Nb3Ru (Fm-3m, no. 225), molybdenum substitutional on niobium (next to 8 Nb), 1 in every 24 substituted / DFT-PBEsol / substitution energy E_sub: -0.13 eV